First-principles data

At the HSE06 level, Y2SiMoO8 [I-4] shows a formation energy of -3.0 eV atom⁻¹.
At the HSE06 level, BaMgB2O5 [C2] (biaxially strained by +0.5% in the (100) plane) shows a calculated electronic band gap of 6.1 eV.
At the AM05 level, Cs2Ag2ZrS3Se [P1] shows an atomic volume of 30 A^3/atom.
According to PBEsol, BaMgSn2Te4 [P2/m] has an atomic volume of 33 A^3/atom.
According to r2SCAN, Ta3Ru [P4/mmm] has an a of 3.201 Å, a cell parameter along the c axis of 6.561 Å, a density of 15.91 g/cm^3 and a mean nearest-neighbour (NN) spacing of 2.781 Å.
According to HSEsol, NiZnAs [F-43m] has a calculated electronic band gap of 0.0 eV.
According to HSEsol, Ti4AsInN2 [P-6m2] has a DOS near E_F (about ±0.2 eV) of 0.355 states/eV per atom.
At the HSE06 level, YScZnAg [F-43m] shows a DOS near E_F (about ±0.2 eV) of 0.602 states/eV per atom and a mean Fermi velocity ⟨v_F⟩ of 5.494 10⁵ m/s.
According to HSE06, Ra2ZnSeO6 [Fm-3m] has an effective mass of electrons of 0.18 m0.
According to r2SCAN, CaPdTe [F-43m] has a frequency of the lowest Γ-point optical mode (negative values denote imaginary frequencies) of 93.84 1/cm.
According to PET-OMat-S (machine-learned potential), Ga2AlBN4 [P-42m] (+0.75% shear, axes [100] and [001]) has a ΔE vs. the undeformed cell of 0.284 meV atom⁻¹ and a shear stress of 1.291 GPa.
According to PBE0, SrPtSeO6 [P312] has a calculated electronic band gap of 4.8 eV.
At the PBEsol level, ScAuAg [I4mm] shows a DOS near E_F (about ±0.4 eV) of 0.367 states/eV per atom.
According to PET-OMat-S (machine-learned potential), ordered Ba0.5Sr0.5Zn2 [P6/mmm] has a frequency of the lowest Γ-point optical mode (negative values denote imaginary frequencies) of 54.09 1/cm.
According to M11, Pb2SbI [R-3m] has a calculated lowest direct band-gap energy E_dir of 4.643 eV.
According to r²SCAN+D3(BJ), Bi3Sb3WO12 [R3] has a mean electronic dielectric constant ε_∞ of 5.578, a directionally averaged long-wavelength refractive index of 2.362 and an optical birefringence (extraordinary minus ordinary) of 0.061.
According to HSEsol, KLa2NbO6 [C2/m] (under biaxial strain of +2% in the (001) plane, other dimensions fixed) has a calculated electronic band gap of 5.2 eV.
According to optB88-vdW, NbSiAs [P4/nmm] has a DOS near E_F (about ±0.2 eV) of 0.217 states/eV per atom.
At the TASK level, ZrIrP [F-43m] shows an effective mass of electrons of 0.21 m0.
At the PET-OMat-S (machine-learned potential) level, D019 WCo3 [P63/mmc] (-3% biaxial strain in the (0001) plane) (remark: without LO-TO splitting) shows a highest Γ-point phonon frequency of 337 1/cm.
At the PET-OMat-S (machine-learned potential) level, KHBr2 [R-3m] (-3.6% uniaxial strain along [1-100], other dimensions held) shows a ΔE vs. the undeformed cell of 1.696 meV atom⁻¹ and a uniaxial stress σ (positive in tension) of -0.391 GPa.
At the PBEsol level, Cs2Na2OAt2 [I4/mmm] shows a G_VRH of 4.87 GPa, a Young's modulus (Voigt–Reuss–Hill average) of 12.95 GPa, a second-order elastic constant C11 of 24.32 GPa, a second-order elastic constant C12 of 22.09 GPa and a second-order elastic constant C13 of 2.75 GPa.
At the r2SCAN level, ZrAgAl2 [P4/mmm] shows a basal-plane ρ_e-ph at 300 K of 15.85 μΩ·cm, a c-axis ρ_e-ph at 300 K of 10.16 μΩ·cm, a total EPC strength λ of 0.247 and an average distance an electron travels between collisions at 300 K of 12.62 nm.
At the HISS level, TaTiN2 [P31m] shows an atomic volume of 11 A^3/atom.